First-principles data

Within LAK on r2SCAN geometries, an O atom (bonded to 2 In and 1 Ga; to 3 In and 1 Ga without the defect; 3.56 Å from the defect) at an O vacancy holding two H (charge +2; as one H on metal and a hydroxyl; the missing O was bonded to 4 In; nearest metals In at 2.2 Å, In at 2.2 Å, In at 2.2 Å, In at 2.7 Å and In at 3.8 Å) in amorphous In-Ga oxide (In:Ga = 3:1) (remark: such values missed their lab check; a learned potential made the glass) is found to have a quadrupole coupling C_Q of ¹⁷O of 2.70 MHz.
Within PBEsol on HSE06 geometries, the (F_N + Mn_Ga) complex in α-GaN (charge +1, spin 5/2, about Cs symmetry, nucleus: Ga with 4 N at 1.90 to 1.96 Å, 3.24 Å from the atom with the most spin) is found to have a quadrupole coupling eQVzz/h of ⁶⁹Ga of -11.3 MHz and a net spin on the atom (in its Voronoi cell) of 0.014 electrons.
A P_Si center in zircon-type ZrSiO4 (charge -2, spin 1/2, about C1 symmetry, nucleus: Zr with 8 O at 2.10 to 2.34 Å, 3.1 Å from the atom with the most spin) was studied in r2SCAN on HSE06 geometries (remark: this charge is never the stable one; the isotropic part is numerically unsure by about 3 MHz; the isotropic part lacks core polarization; in a test radical the isotropic part was over 25% off the all-electron value), where its isotropic ⁹¹Zr hyperfine coupling a equals 9.83 MHz.
The reaction Hf-O + NH3 → Hf-NH2 + H-O of one molecule with one Hf-O bond in amorphous HfAl2O5 (at one 1.95 Å bond picked for a low transition state, with the attacked Hf bonded to 6 O, and the leaving O to 1 Al and 1 Hf at an angle of 161° to the bond) was studied in r2SCAN+rVV10 (remark: not checked against measurements; a learned potential made the glass; other bonds change too; the search is unsure in glasses with a metal; includes a lasting rearrangement of the glass), where its energy of the molecule beside the bond before it reacts (relative to the free gas and the empty glass) equals 0.74 eV.
aqueous-phase Si–F hydrolysis of Si(OH)3-F by H2O (6 additional explicit water molecules, pure water, associative mechanism) was studied in ωB97M-V/SMD//B3LYP-D4 (remark: this method missed its lab check; the change with temperature is unreliable), where its Gibbs energy barrier at 80 °C (largest rise from the reactants or any minimum reached first) equals 79.5 kJ/mol, its log10 of the Eyring rate per bond in s⁻¹ (80 °C, in pure water) equals 1.1, its Gibbs energy barrier at 160 °C (largest rise from the reactants or any minimum reached first) equals 96.6 kJ/mol and its log10 of the Eyring rate per bond in s⁻¹ (160 °C, in pure water) equals 1.3.
Within r2SCAN+rVV10, the reaction HCl(g) → Cl(surface) + 1/2 H2(g) on initially unpassivated rhodium (100) surface with chlorine adsorbed to an areal density of 20.9 atoms/nm² (A = 1.15 nm² per surface cell) (remark: this method missed its lab check; a rebuilt layer, which a real surface needn't reach; its electronic state is in doubt; r2SCAN+rVV10's magnetism here may be an artefact) is found to have a mean reaction energy (from zero up to this coverage) of -0.44 eV.
Within r²SCAN, an O atom (bonded to 1 Ga and 3 Zn; 2.69 Å from the defect) at interstitial H (charge +1; as a hydroxyl; nearest metals Ga at 2.4 Å, Ga at 2.4 Å, Zn at 2.5 Å, Zn at 2.6 Å and Zn at 2.9 Å) in Ga-Zn-O in the amorphous phase (Ga:Zn at. ratio 1:1) (remark: not checked against measurements; a learned potential made the glass; without the cell's charged background, about 0.2 eV higher per unit of positive charge; with the core hole its sign may differ) is found to have an initial-state O 1s binding-energy shift (relative to its element's mean in the defect-free film) of 0.19 eV and an initial-state O 1s binding-energy shift (relative to the same atom without the defect) of -0.10 eV.
Within CCSD(T)//ωB97X-D3(BJ), the gas-phase dissociative ionization e⁻ + Al(CH2tBu)Cl2 → Al(CH2tBu)Cl + Cl⁺ + 2 e⁻ (remark: not checked against measurements) is found to have a thermochemical threshold energy at 0 K of 17.99 eV.
A P_Se center in triclinic ordered GeSe0.25S0.75 in P-1 (alloy with ordered site occupancies) was studied in r2SCAN+rVV10, where its distance from the P atom to its nearest neighbour, Ge (charge 0) equals 2.38 Å, its displacement of the P atom from the lattice site (charge 0) equals 0.12 Å, its distance from the P atom to its nearest neighbour, Ge (charge -1) equals 2.43 Å and its displacement of the P atom from the lattice site (charge -1) equals 0.05 Å.
Within r2SCAN molecular dynamics, the recoil ejection of MoBr2 from the surface of initially bare Mo(110), then modified (added Br: 7.2 per nm²) (kick along the outward normal to the group MoBr2 as a whole with ligands that it shared with its neighbours, which has 10 Mo-Mo and 4 Br-Mo bonds to the surface and whose Mo lies 2.08 Å below the highest atom, 0.84 nm² cell at 0 K, one trajectory after a recoil of 9.642 eV) is found to have a kinetic energy of the MoBr2 along the normal (at 244.53 fs) of 0.54 eV and a kinetic energy of the MoBr2 along the normal (at 328.53 fs) of 0.38 eV.
gaseous SiMe3(Me-amd) (name: (N,N'-dimethylacetamidinato)trimethylsilane) was studied in binary-encounter-Bethe (BEB) theory on G0W0 levels//ωB97X-D3(BJ) (remark: not checked against measurements), where its electron energy at the peak of the ionization cross section equals 72 eV.
Within PBEsol, 1/2⟨111⟩ screw dislocation with an B interstitial in cubic Nb in Im-3m (dislocation with b = 1/2⟨111⟩ lying along ⟨111⟩, defect–image distance 8.5 Å along the line) is found to have a distance from B to its nearest atom (in the bulk) of 2.10 Å and a Löwdin charge of B (in the bulk) of -0.76 e.
An O atom (neighbours Ga at 1.86 Å (which has 4 O), Ga at 1.94 Å (5 O), Zn at 2.05 Å (4 O), Zn at 2.17 Å (4 O); 2.48 Å from the defect) at an O vacancy holding one H (charge -1; as H on metal; the missing O was bonded to 3 Ga and 1 Zn; nearest metals Ga at 1.5 Å, Ga at 1.8 Å, Zn at 2.2 Å, Ga at 2.4 Å and Zn at 3.4 Å) in amorphous In-Ga-Zn oxide (In:Ga:Zn = 1:4:1) was studied in LAK on r2SCAN geometries (remark: such values missed their lab check; a learned potential made the glass; it may ionize in a larger cell; metals trap two of the electrons, and in HSE06 such forms are almost never as stable as charge +1), where its quadrupole coupling C_Q of ¹⁷O equals -3.01 MHz and its field-gradient asymmetry η equals 0.43.
the gas-phase formation of InH3 and HF from InH2F and H2 by protonolysis was studied in transition-state theory with Eckart tunneling on r2SCAN-D4//ωB97X-D3(BJ) (remark: the same calculation in ωB97M-V missed its lab check on rates), where its log10 of the rate constant in cm³ molecule⁻¹ s⁻¹ (100 °C, high-pressure limit) equals -21.6, its log10 of the rate constant in cm³ molecule⁻¹ s⁻¹ (200 °C, high-pressure limit) equals -19.5, its log10 of the rate constant in cm³ molecule⁻¹ s⁻¹ (300 °C, high-pressure limit) equals -18.2 and its log10 of the rate constant in cm³ molecule⁻¹ s⁻¹ (400 °C, high-pressure limit) equals -17.2.
The band of the O-H stretch of weakly hydrogen-bonded OH bonded to Si (the higher in wavenumber of 2 such; 2 modes per cell) at the reacting site before the step O-SiMe3* + WF6 → O-WF5* + SiMe3F (earlier: SiMe3(NMe2) binds at O-H and loses NMe2 as HNMe2) on α-cristobalite SiO2(101) surface with 4.9 single silanol groups per nm² (A_cell = 1.6 nm²) was studied in PBEsol (remark: such values missed their lab check in r2SCAN+rVV10), where its harmonic wavenumber (intensity-weighted mean) equals 3575 cm-1.
An isolated 4.94 nm thick (110) slab of cubic W in Im-3m (22-layer slab at 300 K, current in the [1-1-1] direction) was studied in r²SCAN (remark: not checked against measurements), where its ballistic conductance per width equals 55.4 G₀/nm, its ballistic conductance per cross-sectional area equals 0.870 ×10¹⁵ S/m², its ratio to the bulk's ballistic conductance per area equals 1.04 and its ratio to the bulk's conductivity (at the same constant relaxation time) equals 0.944.
The (B_Si + P_Si) complex in orthorhombic Si2N2O in Cmc21 (charge 0, C1 symmetry, local vibrational mode: the 2nd highest of 2, mostly of atoms other than the defect's P and B, in a phonon gap) was studied in PBEsol at r2SCAN's lattice (remark: its lab check passed, but had no case like this), where its harmonic wavenumber equals 860 cm-1.
Within HSE06 on r2SCAN geometries, a Zn atom (neighbours O at 1.90, 2.02 and 2.27 Å; H at 1.62 Å; nearest metal Ga at 2.82 Å; 1.62 Å from the defect) at an O vacancy with one H 2.4 Å away (charge 0; as H on metal; the missing O was bonded to 1 Ga and 2 Zn; the metals nearest to the vacant site are Zn at 1.6 Å, Ga at 1.8 Å, Ga at 2.7 Å, Zn at 2.9 Å and Zn at 3.4 Å) in amorphous mixed oxide of indium, gallium and zinc in the atomic proportions 1:3:6 (remark: not checked against measurements; a learned potential made the glass; the isotropic part lacks core polarization; this form is never the stable one in HSE06) is found to have an isotropic ⁶⁷Zn hyperfine coupling of 16.1 MHz, a principal ⁶⁷Zn hyperfine value (smallest in size) of 15.1 MHz, a principal ⁶⁷Zn hyperfine value (middle in size) of 15.5 MHz and a principal ⁶⁷Zn hyperfine value (largest in size) of 17.7 MHz.
Within PBEsol, Nb_3/β-Mo2N(001) (bare surface) (most stable configuration found, no reaction with the surface) (remark: the same calculation in r2SCAN+rVV10 missed its lab check; rests on an intact structure that is metastable against reacting with the surface) is found to have a binding energy per atom against isolated adatoms (positive if bound) of 0.44 eV, an energy to detach one atom as an isolated adatom of 0.75 eV and an energy per atom relative to the bulk metal of 1.18 eV.
Within LC-ωPBE-D3(BJ)/SMD//B3LYP-D4, the aqueous cleavage of the Hf-O bond of Hf(OH)3-OHf(OH)3 (a cluster model of HfO2) by HF (4 further explicit waters, etchant at 1 mol/L, a path on which the metal first binds the new group) (remark: this method missed its lab check; the change with temperature is unreliable; the metal has fewer neighbors than in many solids, so may react far more easily than its film; the metal may hold too few waters; ωB97M-V's barriers on metals are below measured ones; forms with a further bridge, which can be much lower, were left out) is found to have a log10 of the Eyring rate per bond in s⁻¹ (80 °C, 1 mol/L of etchant) of 4.8.
Within TASK, an O vacancy with extra F near the Si(001)/SiO2 interface, model 3 (d_int = 0.3 Å (in Si, from interface #1)) (remark: one site in one model; shallow levels aren't counted) is found to have a stable charge with the Fermi level at the VBM of Si of 1 e and a stable charge with the Fermi level at the CBM of Si of -1 e.
Within r²SCAN, an N dangling bond (backed by two Si) near the interface of Si3N4 on GaN(1-100) (3.4 Å into the amorphous Si3N4 from interface 2, Fermi level at the VBM of GaN, against H2 molecules) (remark: one site in one model; not checked against measurements) is found to have a formation energy from the H-passivated site (charge +1) of 0.82 eV, a formation energy from the H-passivated site (charge 0) of 2.09 eV and a formation energy from the H-passivated site (charge -1) of 3.84 eV.
Be-doped polar orthorhombic ZrO2 (Pca2₁) with Be on 3.12% of cation sites and charge-compensating vacancies on 1.56% of O sites ((111)-oriented film at -2% biaxial strain, single Zr31BeO63 special quasirandom structure, lowest unconstrained polarization-switching path found for 32 formula units) was studied in r2SCAN+rVV10, where its volume per cation site (at the transition state) equals 33.36 Å³ and its calculated band gap (at the transition state) equals 4.33 eV.
the first transition state in the aqueous cleavage of the In-O bond of In(OH)2(H2O)-OSn(OH)3 (a cluster model of an oxide of In, Ga, Zn or Sn, such as IGZO or ITO) by HF with H3O⁺ (3 further explicit waters, etchant at 1 mol/L, its parts already together, a path on which the metal first binds the new group; at this point: In-F forms) was studied in B3LYP-D4/C-PCM, where its In-F distance (forming bond) equals 2.488 Å.